Crystal, Case, Theory, Remark, r(C-H) [angstrom], C–C bond length [angstrom], r(C-Ga) [angstrom], "Height along the surface normal, measured from the adsorbate-free slab's topmost heavy atom [angstrom]"
"dried amorphous SiO2, with strained, exposed Si and 1.4 free OH per nm²", "C atom (in C4H10Ga; bonded to 2 H, C and Ga; one of 2 alike) of reacted GaEt3 (split into C4H10Ga (on O) and C2H5 (on Si)), coverage 0.69 per nm²", r2SCAN+rVV10, "one small patch, and a learned potential made the glass; the surface is metastable, as it has a lower form; other products may be lower", 1.09, 1.53, 1.94, 0.5